Simulation summary

Formula  Symmetry  System  Method  Remark  Result
tetragonal HfIn6Zr  P4/nmm  -  r2SCAN  -  electronic DOS in a window of about ±0.4 eV centered on the Fermi energy 0.291 states/eV per atom
rhombohedral BaC2NiO6  R-3m  -  r2SCAN-L  not the ground state  harmonic mean of the directional hole effective masses 3.034 mₑ; largest on-site spin moment 1.697 μB
rhombohedral F6Rb3Sb  R3  -  MS-PBEl  -  theoretical band gap 4.78 eV
C4H10  P21/c  at 1 GPa  HSE06+D3  doubtful  harmonic mean of the directional hole effective masses 3.494 mₑ